{"compound": "Co₂TeO₃", "space_group": "C2/c", "system": "at 600 K", "method": "r²SCAN+U", "phonon frequency at which cumulative κ_lat reaches 50% of the total [cm^-1]": 43, "phonon frequency at which cumulative κ_lat reaches 90% of the total [cm^-1]": 142}
{"compound": "Ti₂GeO₆", "space_group": "P4₂/mnm", "system": "free carriers (electrons)", "method": "r²SCAN+SOC", "absolute Seebeck coefficient S(T = 300 K) at doping level N = 1e+18 cm⁻³ [μV K⁻¹]": -566, "absolute Seebeck coefficient S(T = 300 K) at doping level N = 1e+19 cm⁻³ [μV K⁻¹]": -369, "absolute Seebeck coefficient S(T = 300 K) at doping level N = 1e+20 cm⁻³ [μV K⁻¹]": -184, "absolute Seebeck coefficient S(T = 300 K) at doping level N = 1e+21 cm⁻³ [μV K⁻¹]": -56}
{"compound": "copper magnesium tin selenide (Cu₂MgSnSe₄)", "space_group": "I4̄", "system": "at 300 K", "method": "r2SCAN", "lattice contribution to the thermal conductivity parallel to a [W/(m K)]": 4.5, "κ_L along b [W/(m K)]": 4.5, "κ_lat (c axis) [W/(m K)]": 4.7}
{"compound": "BaLaON", "space_group": "Pca2₁", "system": "at 600 K", "method": "r2SCAN", "lattice thermal conductivity κ_L [W/(m K)]": 2.8, "lattice contribution to thermal conductivity in the isotopically pure limit [W/(m K)]": 2.8, "lattice thermal conductivity at a grain size of 100 nm [W/(m K)]": 2.3, "lattice thermal diffusivity (D_lat) [mm²/s]": 1.6, "heat capacity at constant volume (C_v) [MJ/(m³ K)]": 1.72, "heat-capacity-weighted anharmonic phonon linewidth as a percentage of frequency": 7.3}
{"compound": "calcium tin oxide (Ca₆SnO₈)", "space_group": "Fm3̄m", "system": "free holes", "method": "r²SCAN+SOC", "absolute Seebeck coefficient S(T = 600 K) at doping level N = 1e+18 cm⁻³ [μV K⁻¹]": 855, "absolute Seebeck coefficient S(T = 600 K) at doping level N = 1e+19 cm⁻³ [μV K⁻¹]": 656, "absolute Seebeck coefficient S(T = 600 K) at doping level N = 1e+20 cm⁻³ [μV K⁻¹]": 459, "absolute Seebeck coefficient S(T = 600 K) at doping level N = 1e+21 cm⁻³ [μV K⁻¹]": 265}
{"compound": "AuSO4", "space_group": "Pbca", "method": "r²SCAN+rVV10 and r²SCAN", "frequency of the strongest IR mode [cm^-1]": 991, "infrared intensity I_IR of the strongest IR-active phonon [km/mol]": 1039, "sum of IR intensities [km/mol]": 4183, "highest polar longitudinal optical phonon frequency [cm^-1]": 1330}
{"compound": "intermetallic WRu₃", "space_group": "Pmmn", "method": "r2SCAN", "remark": "without LO-TO splitting", "top zone-centre optical mode [cm^-1]": 236}
{"compound": "copper indium aluminum selenide (CuInAl₄Se₈)", "space_group": "C2", "method": "r2SCAN", "remark": "signs depend on the cell's orientation", "piezoelectric constant e34 [C/m²]": -0.12, "piezoelectric constant e36 [C/m²]": -0.03}